{"formula": "bare (0001)-oriented slab of hexagonal La2O3", "case": "surface O atom (bonded to 3 La, and to B of the adsorbate; 0.1 Å above the adsorbate-free surface's top heavy atom) beside reacted B2H6 (rearranged), at a coverage of 0.83/nm²", "xc": "r2SCAN+rVV10", "remark": "other products may be lower", "shortest O–La bond [Å]": 2.43, "length of the longest oxygen–lanthanum bond [Å]": 2.48, "r(O_surf–B_ads) [Å]": 1.43}